First-principles data

According to r2SCAN meta-GGA, ZrIr (Pnma) has a mass per unit volume of 12.82 g cm⁻³, an E_compound − E_competing phases of 19 meV atom⁻¹, an atomization energy per atom of 7.36 eV/atom and a DOS at the Fermi level of 0.51 per eV per atom.
According to r2SCAN meta-GGA, Ni₄GaGe₃ (P2₁/m) has a mass per unit volume of 8.20 g cm⁻³, an E_compound − E_competing phases of 16 meV atom⁻¹, an atomization energy per atom of 4.42 eV/atom and a DOS at the Fermi level of 0.27 per eV per atom.